First-principles data

Calculations on bis(diethylamino)silane adsorbed on a full inhibitor layer of aniline (bound by aniline → C6H6N* + ½ H2; 5.4 per nm²), less one molecule per cell, on bare Cu(111) slab (1.48 nm² supercell) with transition-state theory on optB88-vdW//r2SCAN+rVV10 (remark: not checked against measurements; with estimated vibrations) yield a log10(k_des/s⁻¹) for molecular desorption at 150 °C of 10.7 and a log10(k_des/s⁻¹) for molecular desorption at 250 °C of 12.3.